First-principles data

Calculations on an O atom (bonded to 3 Ga; 2.68 Å from the defect) at an O vacancy holding one H (charge -1; as H on metal; the missing O was bonded to 1 In, 1 Ga and 2 Zn; nearest metals Ga at 1.9 Å, Zn at 2.0 Å, In at 2.2 Å, Zn at 2.7 Å and Ga at 3.5 Å) in reduced-density amorphous InGaZnO₄ (ρ = 5.53 g cm⁻³) with HSE06 on r²SCAN geometries (remark: such values missed their lab check; a learned potential made the glass; it may ionize in a larger cell; metals trap two of the electrons, and in HSE06 such forms are almost never as stable as charge +1) yield a quadrupole coupling C_Q of ¹⁷O of 5.35 MHz.